DFT results

Compound & Space group & Method & Result \\
\hline
C2H3Cl3GaN & Pnma & r2SCAN+rVV10 & abs(C_Q) for N 1.39 MHz; highest NQR transition frequency for N 1.04 MHz \\
C₂₄H₁₂Br₂F₈N₆O₂ & P1̄, no. 2 & r2SCAN+rVV10 & abs(C_Q) for Br 635 MHz; highest NQR transition frequency for Br 318 MHz \\
Zn₆Ga & R3̄, no. 148 & r²SCAN & abs(C_Q) for Ga 14.5 MHz; highest NQR transition frequency for Ga 7.26 MHz \\
TiMoGaC & P6̄m2, no. 187 & r²SCAN & abs(C_Q) for Mo 0.551 MHz; highest NQR transition frequency for Mo 0.165 MHz; EFG V_zz (C) -0.20 ×10²¹ V/m²; asymmetry parameter η of the C EFG tensor 0.00 \\
NaBiP₄O₁₂ & P2₁/c, no. 14 & r²SCAN & abs(C_Q) for Bi 107 MHz; highest NQR transition frequency for Bi 17.2 MHz \\
C₆H₄O₂NCl (nitrochlorobenzene) & P1̄, no. 2 & r2SCAN+rVV10 & abs(C_Q) for Cl 67.0 MHz; highest NQR transition frequency for Cl 33.7 MHz \\
Li₂BaGeTeSe₃ & Cm, no. 8 & r2SCAN+rVV10 & abs(C_Q) for Ba 13.0 MHz; highest NQR transition frequency for Ba 6.74 MHz; EFG V_zz (Ge) -0.69 ×10²¹ V/m²; asymmetry parameter η of the Ge EFG tensor 0.29; abs(C_Q) for Ge 3.29 MHz; highest NQR transition frequency for Ge 0.544 MHz \\
Ru₂VIn & P4/mmm, no. 123 & r²SCAN & abs(C_Q) for V 1.65 MHz; highest NQR transition frequency for V 0.354 MHz; EFG V_zz (In) -2.86 ×10²¹ V/m²; asymmetry parameter η of the In EFG tensor 0.00; abs(C_Q) for In 53.3 MHz; highest NQR transition frequency for In 8.89 MHz \\
Sr2Ca5Sn3N2 & Cmmm & r²SCAN & abs(C_Q) for N 0.636 MHz; highest NQR transition frequency for N 0.580 MHz \\
Ca₂Ir₃ZnGe₄ & P4̄m2, no. 115 & r²SCAN & abs(C_Q) for Zn 6.58 MHz; highest NQR transition frequency for Zn 1.97 MHz \\
Ba₃GaAlSi₂ & Imm2, no. 44 & r²SCAN & abs(C_Q) for Al 3.89 MHz; highest NQR transition frequency for Al 1.12 MHz \\
K₂NaTlCl₆ & P2₁/c, no. 14 & r2SCAN+rVV10 & abs(C_Q) for Na 0.419 MHz; highest NQR transition frequency for Na 0.224 MHz; EFG V_zz (Tl) 2.43 ×10²¹ V/m²; asymmetry parameter η of the Tl EFG tensor 0.82 \\